DFT results

crystal  case  method  remark  result
amorphous InGaZnO4 with 6.9 OH per nm²  C atom (in C3H9Si; bonded to 3 H and Si; one of 3 alike) of the adsorbed product of the step O-H* + SiMe3(NMe2) → O-SiMe3* + HNMe2, coverage 0.86 per nm²  PBEsol ΔSCF on r2SCAN+rVV10 geometries  its lab check passed, but had no case like this; one small patch, and a learned potential made the glass; the surface is metastable, as it has a lower form; the product may have lower forms  core-level C 1s binding energy (from the vacuum level of the adsorbate-free surface, calibrated to one measured line) 288.79 eV
SiOCH model surface of methylated a-SiO2 (2.8 Si-CH3/nm², 1.4 OH/nm²)  bis(cyclopentadienyl)cobalt adsorbed, supercell area 1.45 nm², p_gas = 10 Pa  transition-state theory on r2SCAN+rVV10  not checked against measurements; one patch of a glass that a learned potential made; the slab may have a lower form  log10 of the equilibrium fractional coverage by the intact molecule, ignoring reactions (250 °C) -7.4
2H-MoS2  Ba substituting for Mo (BaMo)  DFT-HSE06  a charge may not be stable; the carriers may be the host's own; a further charge may be stable  lowest stable charge -2 e
clean Si(100)-p(2×2) surface with asymmetric dimers  C atom (in CH3; bonded to 3 H, and to Si of the surface; one of 2 alike) of reacted InMe3 (split into CH3In (on Si) and 2 × CH3 (on Si)), adsorbed at an areal density of 0.85/nm²  HSE06 ΔSCF on r2SCAN+rVV10 geometries  not checked against measurements; other products may be lower  core-level C 1s binding-energy shift (relative to C bonded to 3 H and In in gaseous InMe3) -0.39 eV